DFT results

r2SCAN+U run on Cr₃Ca₅O₁₂ [Pnma] finished: magnetization M = 0.2 Bohr magnetons per atom
r2SCAN run on Cr₈CoCu₃Se₁₆ [P4̄m2] finished: magnetization M = 0.7 Bohr magnetons per atom
r2SCAN+U run on Sr2Cu2CoAlO7 [Ima2] finished: magnetization M = 0.0 Bohr magnetons per atom
r2SCAN run on RuAg₂BaF₈ [P2/m] finished: magnetization M = 0.0 Bohr magnetons per atom
r2SCAN+rVV10 run on Na4EuSi2Se6 [C2] finished: magnetization M = 0.5 Bohr magnetons per atom
r2SCAN run on Ti4MoCo3 [P4/mmm] finished: magnetization M = 0.3 Bohr magnetons per atom
r2SCAN run on Ni₁₂Mn₃Mo [P4/mmm] finished: magnetization M = 0.0 Bohr magnetons per atom
r2SCAN run on AuCoTe₂ [R3̄m] finished: magnetization M = 0.0 Bohr magnetons per atom
r2SCAN run on ScPa₂B₆C₃ [P6/mmm] finished: magnetization M = 0.0 Bohr magnetons per atom
r2SCAN run on Cu₆YO₈Br [Fm3̄m] finished: magnetization M = 0.1 Bohr magnetons per atom
r2SCAN run on MnNi3 [Pmmn] finished: magnetization M = 1.4 Bohr magnetons per atom [observed: MnNi3 (Pm-3m): saturation moment per atom = 1.015 μB (ordered, annealed 3 weeks at 470 C, extrapolated to infinite field and 0 K, specific magnetization)]
r2SCAN+U run on NiBa₂O₄ [I4/mmm] finished: magnetization M = 0.0 Bohr magnetons per atom
r2SCAN run on AuPd₆Mn₅ [Immm] finished: magnetization M = 0.0 Bohr magnetons per atom
r2SCAN+U run on K3UCl6 [P21/c] finished: magnetization M = 0.3 Bohr magnetons per atom
r2SCAN+U run on RaMnCO₃F₂ [P6₃/m] finished: magnetization M = 0.0 Bohr magnetons per atom
r2SCAN run on URbBS₄ [P2₁/m] finished: magnetization M = 0.3 Bohr magnetons per atom
r2SCAN run on MnRu5Ga4 [P4/mmm] finished: magnetization M = 0.0 Bohr magnetons per atom
r2SCAN+U run on UCs₄Cl₇ [C2/m] finished: magnetization M = 0.2 Bohr magnetons per atom
r2SCAN+U run on SnMnO₄ [Cmmm] finished: magnetization M = 0.0 Bohr magnetons per atom
r2SCAN run on Al₃Cr₂W₄C₃ [C2/c] finished: magnetization M = 0.4 Bohr magnetons per atom
r2SCAN+U run on MoPaLiO₄ [C2/m] finished: magnetization M = 0.0 Bohr magnetons per atom
r2SCAN run on ScCr2Ga4 [I4/mmm] finished: magnetization M = 0.0 Bohr magnetons per atom
r2SCAN run on GaCo₂La₅ [I4/mcm] finished: magnetization M = 0.0 Bohr magnetons per atom
r2SCAN+U+rVV10 run on UTiBr6 [C2/m] finished: magnetization M = 0.0 Bohr magnetons per atom
r2SCAN+U run on MnMg₁₄CuO₁₆ [P4/mmm] finished: magnetization M = 0.2 Bohr magnetons per atom
r2SCAN+U run on Na₂Co(SeO₄)₂·2H₂O [P1̄] finished: magnetization M = 0.0 Bohr magnetons per atom
r2SCAN+U run on Mn2InGaO6 [R3] finished: magnetization M = 0.8 Bohr magnetons per atom
r2SCAN run on Cr₂ScYSi₂C [Cm] finished: magnetization M = 0.0 Bohr magnetons per atom
r2SCAN+rVV10 run on C₁₀H₁₂Cl₄CoN₂ [P1̄] finished: magnetization M = 0.1 Bohr magnetons per atom
r2SCAN+U+rVV10 run on HgVCl2 [P-3m1] finished: magnetization M = 0.0 Bohr magnetons per atom
r2SCAN run on RhNiTi₂ [P4/mmm] finished: magnetization M = 0.0 Bohr magnetons per atom
r2SCAN run on Co₂NbTi₃ [P4/mmm] finished: magnetization M = 0.3 Bohr magnetons per atom